DD-PBE0 on HSE06 geometries predicts that Li on Al's site next to S on N's site in wurtzite AlN (P63mc) (charge 0, spin 1/2, about Cs symmetry) has a net spin on all the Al atoms of 0.01 electrons, a net spin on all the Li atoms of 0.03 electrons, a net spin on all the N atoms of 0.92 electrons and a net spin on all the S atoms of 0.04 electrons.
PBEsol on HSE06 geometries predicts that the (Ga_{Al} + H_{i}) complex in theta-Al2O3 (charge 0, spin 1/2, on the Al site with 4 O at a mean 1.77 Å, about C1 symmetry) (remark: this charge is never the stable one) has a net spin on all the Al atoms of 0.06 electrons, a net spin on all the Ga atoms of 0.04 electrons, a net spin on all the H atoms of 0.47 electrons and a net spin on all the O atoms of 0.43 electrons.